Q: What does r2SCAN+rVV10 give for a single Ru adatom on W-substituted Ta(110) (W in 1/4 of the top layer) (remark: the added element's arrangement is assumed)?
A: The nearest Ta neighbor distance in the transition-state geometry of the most favorable hop is 2.35 Å, the transition-state height above the clean surface's topmost atom, for the lowest-barrier hop is 1.77 Å, the Bader charge at the transition state for the most favourable hop is -0.81 e and the absolute value of the Hirshfeld-projected spin moment on the adatom, easiest-hop TS is 0.00 μ_B.